DFT results

r2SCAN meta-GGA predicts that a vacancy of Hf next to interstitial H in monoclinic HfO2 (P21/c) (net spin 1 μB at charge 0 and 0 μB at charge -1) (remark: the host also self-traps holes; from an extrapolated curve; such barriers missed their lab check, and real ones can be far lower) has a classical barrier for hole capture at charge state -1 (configuration-coordinate diagram) of 0.02 eV and a Marcus barrier for hole capture in charge state -1 of 0.03 eV.